Calculated properties

At the HSE06 level, Y2Pd5SiGe (space group P4mm) (remark: doubtful: it includes the strain energy of another functional's geometry) shows an energy of mixing ΔE_mix (reference states: Y2Pd5Si2 and Y2Pd5Ge2, both in space group P4/mmm) of -1.297 meV/atom.